First-principles data

Task: estimate the r2SCAN+rVV10 result for a Ga<sub>2</sub>SSe bilayer of GaSe-type layers in AbbA BaaB stacking, the lower layer Se-Ga-Ga-S and the upper S-Ga-Ga-Se from the bottom (sites lettered from the bottom, anions in capitals) (remark: not checked against measurements; rough, as the fitted sliding curve is poor).
Answer: interlayer shear mode of rigid layers 14.6 cm-1